Computed values

compound & space group & method & result \\
\hline
lanthanum magnesium silver germanide (LaMgAgGe2) & I-4m2 & DFT-r2SCAN & ⟨V_Bader⟩(La) 23.7 Å³; ⟨V_Bader⟩(Mg) 6.5 Å³; ⟨V_Bader⟩(Ag) 23.5 Å³; ⟨V_Bader⟩(Ge) 26.9 Å³ \\
scandium iron carbide (ScFe2C2) & Fddd & DFT-r2SCAN & average imaginary part of the interband relative permittivity (800–2500 nm) 28 \\